Computed values

1. pyrochlore-type In2Si2O7, gallium-for-indium substitution, 1/8 substitution: GGA-PBEsol substitutional energy -0.42 eV
2. Mg3NiO4 (Pm-3m, no. 221), iron-for-nickel substitution, 1/8 substitution: HSE06 (remark: doubtful: it includes the strain energy of another functional's geometry) substitutional energy 0.11 eV
3. Ge13Si3 (R3m, no. 160), aluminum-for-germanium substitution (site 9 of 13), 1/39 substitution: r²SCAN (remark: doubtful) substitutional energy 0.27 eV
4. SrCu2O3 (Cmmm, no. 65), gold-for-copper substitution, 1/12 substitution: r²SCAN substitutional energy 1.72 eV
5. PtAlO4 (I41md, no. 109), nitrogen-for-oxygen substitution (next to 2 Al and 1 Pt), 1/16 substitution: SevenNet-0 (machine-learned potential) substitutional energy 4.09 eV
6. Mg15Sc (P-6m2), Zn substituting for Mg (site 3 of 5), 1 in 45: SCAN+rVV10 (remark: doubtful: it includes the strain energy of another functional's geometry) substitutional energy -0.15 eV
7. Ca2Ru2O7 (I41/amd, no. 141), indium-for-ruthenium substitution, 1/8 substitution: PET-MAD-S 1.6 (machine-learned potential) substitutional energy -0.11 eV
8. wurtzite-stannite Ag2HgSnSe4, indium-for-silver substitution, 1/8 substitution: LDA (remark: doubtful: it includes the strain energy of another functional's geometry) substitutional energy 0.18 eV
9. YSc3Cu4 (P4/mmm, no. 123), zirconium-for-scandium substitution (site 3 of 3), 1/12 substitution: GGA-PBEsol substitutional energy 0.29 eV
10. FeGa (R-3m), Cd substituting for Ga (site 1 of 3), 1 in 13: r²SCAN+rVV10 substitutional energy 2.18 eV
11. VSn3S4Te4 (P3m1, no. 156), phosphorus-for-sulfur substitution (site 4 of 4), 1/12 substitution: PET-OMat-S (machine-learned potential) (remark: doubtful: it includes the strain energy of another functional's geometry) substitutional energy 1.45 eV
12. CoPt3 (Pm-3m), Au substituting for Pt, 1 in 24: GGA-PBEsol substitutional energy 0.59 eV
13. cubic MgO2, zirconium-for-magnesium substitution, 1/8 substitution: GGA-PBEsol substitutional energy -2.32 eV
14. GeHfO3 (R3m), Zr substituting for Hf, 1 in 9: r²SCAN (remark: doubtful: it includes the strain energy of another functional's geometry) substitutional energy 0.40 eV
15. TaNb5AsP5 (P1, no. 1), selenium-for-arsenic substitution, 1/4 substitution: r²SCAN substitutional energy -0.22 eV
16. cubic ZrC, calcium-for-zirconium substitution, 1/16 substitution: SevenNet-l3i5 (machine-learned potential) substitutional energy 3.72 eV
17. Mg5Ag5Zn2 (C2/m, no. 12), tin-for-zinc substitution, 1/6 substitution: SOGGA11 substitutional energy -0.51 eV
18. TiW (R3, no. 146), niobium-for-titanium substitution (12-fold site), 1/16 substitution: optB88-vdW (remark: doubtful: it includes the strain energy of another functional's geometry) substitutional energy 0.38 eV
19. Mg6IrZn (I4/mmm), Cd substituting for Zn, 1 in 9: r²SCAN substitutional energy 0.15 eV
20. V4Mo3 (R-3m, no. 166), manganese-for-vanadium substitution (site 1 of 2), 1/16 substitution: TM (remark: doubtful: it includes the strain energy of another functional's geometry) substitutional energy -0.12 eV
21. Fe4IrCoSi2 (P-4m2, no. 115), aluminum-for-silicon substitution, 1/8 substitution: SevenNet-l3i5 (machine-learned potential) substitutional energy 0.15 eV
22. MgLaSn (P63/mmc, no. 194), bismuth-for-tin substitution, 1/12 substitution: GGA-PBEsol substitutional energy 0.02 eV
23. CaSb (P-62m, no. 189), cadmium-for-antimony substitution (site 2 of 2), 1/18 substitution: optB86b-vdW (remark: doubtful: it includes the strain energy of another functional's geometry) substitutional energy 0.85 eV
24. SrIr2Ge2 (I4/mmm), Ag substituting for Ir, 1 in 10: r²SCAN+SOC (remark: doubtful: it includes the strain energy of another functional's geometry) substitutional energy 1.75 eV
25. CoAl5 (I4/mcm, no. 140), iron-for-cobalt substitution, 1/4 substitution: r²SCAN substitutional energy 0.78 eV
26. Ti6Cr2C3N5 (P1, no. 1), phosphorus-for-nitrogen substitution (site 4 of 5), 1/10 substitution: HSE06 (remark: doubtful: it includes the strain energy of another functional's geometry) substitutional energy 3.83 eV
27. Ca4IrO6 (R-3c), Bi substituting for Ir, 1 in 4: GGA-PBEsol substitutional energy 0.73 eV
28. LiH2OCl (Pmma, no. 51), sulfur-for-chlorine substitution, 1/8 substitution: PET-OMat-S (machine-learned potential) substitutional energy 3.11 eV
29. IrGa4Al (I4/mcm, no. 140), lithium-for-gallium substitution, 1/16 substitution: SevenNet-l3i5 (machine-learned potential) substitutional energy -0.58 eV
30. ZrIr2Zn (Fm-3m, no. 225), ruthenium-for-iridium substitution, 1/16 substitution: r²SCAN substitutional energy 0.36 eV
31. Ti5TaIr2 (P-4m2, no. 115), nickel-for-iridium substitution, 1/8 substitution: MACE-MPA-0 (machine-learned potential) substitutional energy 1.46 eV
32. Sn8Ge7Si (P1), Al substituting for Sn (site 3 of 8), 1 in 16: r²SCAN substitutional energy -0.11 eV